We ran r²SCAN on monoclinic Sr2Pd2O5 in P21/c and found that its volume per atom is 13.6 Å^3/atom. We ran r2SCAN+rVV10 on rhombohedral NiFe2Se3 in R-3c and found that its E_form is -0.27 eV/atom. When triclinic Fe11V8O30 in P-1 is calculated with r2SCAN+U, the volume per atom is 10.3 Å^3/atom. When rhombohedral InSnTe in R-3m is calculated with r²SCAN, the E_form is -0.31 eV/atom. When triclinic Ca3SiSe5 in P-1 is calculated with r²SCAN, the E_form is -1.62 eV/atom. We ran r2SCAN+rVV10 on orthorhombic Cu3AlP2 in Pna21 and found that its magnetization M is 0.00 μB per atom. When tetragonal Mn2Ti5N8 in I4/mmm (double counting: following, bands: r2scan, kelvin: 600) is calculated with r2SCAN+DMFT at 600 K, the magnetic-ion character at the poorer band edge in DMFT, set to 0 if gapless or if a wide band determines the gap is 0.00 %. We ran r²SCAN on orthorhombic Y3InN4 in Pmn21 and found that its mass per unit volume is 6.08 g/cm^3, its formation energy with respect to competing phases is 27 meV/atom, its E_coh per atom is 5.71 eV/atom and its total density of states (TDOS) at E_F is 0.00 per eV per atom. We ran r²SCAN on W2MnCoB2 in Pmn21 and found that its shear modulus is 194 GPa and its modulus of elasticity in tension is 482 GPa. We ran r2SCAN+rVV10 on triclinic HgGeMoBr6 in P-1 and found that its E_form is -0.56 eV/atom. We ran r²SCAN on triclinic Cu15O12(AsO4)2 in P-1 and found that its E_form is -0.79 eV/atom. We ran r²SCAN on tetragonal ScTa3 in P4/mmm and found that its E_form is 0.04 eV/atom.